First-principles data

With a calculation of effective masses (r2SCAN on HSE06's structure, without spin-orbit coupling), we obtain for tribarium tungstate in Fm-3m a splitting between the spin-up and spin-down conduction band minima of 0.00 eV, a splitting between the lowest and next conduction bands at the conduction band minimum of 1.44 eV, a smallest energy separation to the next band among states near the valence band maximum of 0.00 eV, a mh* along the lightest direction of 3.40 m0, a mh* along the heaviest direction of 3.40 m0 and an absolute VBM offset between spin channels of 0.00 eV.
Calculations on Pt2Cu in P-3m1 with Meep, on r2SCAN yield a polarization extinction ratio (PER) of the wire grid at 365 nm of 23.4 dB and a wire-grid polarizer transmittance at 365 nm of 67 %.
With HSE06 hybrid DFT, we obtain for NaTa3O8 in Ibam an a-axis lattice thermal conductivity at 300 K (BTE, HSE06) of 3.99 W m-1 K-1, a b-axis lattice thermal conductivity at 300 K (HSE06, phonon BTE) of 2.95 W m-1 K-1, a c-axis lattice thermal conductivity at 300 K from the Boltzmann transport equation with HSE06 of 2.69 W m-1 K-1, a Λ50 at 300 K (phonon BTE, HSE06) of 7.5 nm, a directionally averaged lattice thermal conductivity κL of the isotopically pure crystal at 300 K from the HSE06 phonon BTE of 3.21 W m-1 K-1 and a relative contribution of four-phonon processes to the scattering of heat-carrying modes at 300 K, from the Boltzmann transport equation with HSE06 of 12.1 %.
With r2SCAN meta-GGA, we obtain for NaCaBO3 in Pc a net magnetization of 0.00 μ_B/atom.